First-principles data

| formula | symmetry | system | theory | remark | smallest-magnitude principal component of A(²⁷Al) [MHz] | intermediate-magnitude principal value of the ²⁷Al hyperfine tensor [MHz] | largest-magnitude principal value of the ²⁷Al hyperfine tensor [MHz] |
|---|---|---|---|---|---|---|---|
| wurtzite AlN | P63mc | Ge on Al's site next to Sc on Al's site, charge 0, spin 1/2, about C1 symmetry, nucleus: Al with 4 N at 1.87 to 1.90 Å, 3.17 Å from the atom with the most spin | HSE | this charge is never the stable one; the isotropic part lacks core polarization | 16.2 | 16.6 | 20.8 |